zinc-blende GaAs in F-43m, Be on Ga's site next to a vacancy of As, net spin 1 μB at charge +1 and 0 μB at charge 0, in a metastable form at charge +1 and 0; HISS (remark: one charge is never the lowest (negative U); other motions may carry the capture; one vibration describes it poorly; from an extrapolated curve; such barriers missed their lab check, and real ones can be far lower); Marcus activation energy for electron capture by the defect in charge state +1: 0.08 eV
4H-SiC in P6₃mc, C-on-Si antisite complexed with a Cl-for-C substitution (C_Si–Cl_C), C at the h site, Si at the k site, total moment 1 μB for q = +2 and 0 μB for q = +1, metastable geometry for q = +2; HISS (remark: other motions may carry the capture; such barriers missed their lab check, and real ones can be far lower); Marcus activation energy for electron capture by the defect in charge state +2: 0.13 eV
cubic diamond (C), B interstitial (Bᵢ), spin-polarized, total moment 0 μB at charge state +1 and 1 μB at charge state 0, not the lowest-energy structure but a metastable one at charge state +1; DD-r2SCAN (remark: such barriers missed their lab check, and real ones can be far lower); hole capture barrier from Marcus theory (initial charge state 0): 2.19 eV
monoclinic HfO₂ in P2₁/c, C-for-O substitution complexed with a La-for-Hf substitution (C_O–La_Hf), oxygen site having 4 hafnium neighbours, mean distance 2.20 Å, excess of spin-up over spin-down worth 0 μB at charge -1 and 1 μB at charge -2, charge -2 relaxed to a metastable form; DD-r2SCAN (remark: a lower electronic state was found; other motions may carry the capture; the host also self-traps holes; from an extrapolated curve; such barriers missed their lab check, and real ones can be far lower); hole capture barrier from Marcus theory (initial charge state -2): 0.31 eV
diamond cubic Si in Fd-3m, N on Si's site next to Se on Si's site, net spin 0 μB at charge +1 and 1 μB at charge 0; DD-r2SCAN (remark: depends on the cell's size; such barriers missed their lab check, and real ones can be far lower); Marcus activation energy for electron capture by the defect in charge state +1: 0.18 eV
Ge, substitutional Bi impurity complexed with a substitutional C impurity (Bi_Ge–C_Ge), total magnetization (μB): 1 for q = 0, 0 for q = -1; HISS (remark: such barriers missed their lab check, and real ones can be far lower); Marcus activation energy for electron capture by the defect in charge state 0: 0.00 eV; hole capture barrier from Marcus theory (initial charge state -1): 1.09 eV
β-Si₃N₄ in P6₃/m, Mg-for-Si substitution complexed with a Ti-for-Si substitution (Mg_Si–Ti_Si), spin-polarized, total moment 0 μB at charge state 0 and 1 μB at charge state -1, not the lowest-energy structure but a metastable one at charge state -1; DFT (r2SCAN) (remark: the spin is unsure; one vibration describes it poorly; the carrier changes its orbital on the way; the carrier moves to other atoms on the way, and a lower barrier may exist; from an extrapolated curve; such barriers missed their lab check, and real ones can be far lower); Marcus activation energy for electron capture by the defect in charge state 0: 0.05 eV
corundum (Al₂O₃), Ni interstitial (Niᵢ), total magnetization (μB): 1 for q = -1, 0 for q = -2; DFT (r2SCAN) (remark: one charge is never the lowest (negative U); one vibration describes it poorly; from an extrapolated curve; such barriers missed their lab check, and real ones can be far lower); Marcus activation energy for electron capture by the defect in charge state -1: 0.08 eV; hole capture barrier from Marcus theory (initial charge state -2): 2.37 eV